We ran DFT (PBEsol) on S at the Σ17 (410)[001] symmetric tilt grain boundary in fcc Cu (segregant areal density 1.26 nm^-2) (remark: the same calculation in r2SCAN missed its lab check) and found that its segregation energy at the most stable site, relative to the most stable site in bulk Cu (negative = bound) is -0.94 eV.